Computed values

formula; symmetry; system; method; density of states within about 0.2 eV of the Fermi energy [states/eV per atom]; strain energy [meV atom⁻¹]; average in-plane stress (tensile positive) [GPa]
Zr2Al3; Fdd2, No. 43; -1% biaxial strain in the (001) plane; r²SCAN; 0.510; 2.889; -2.561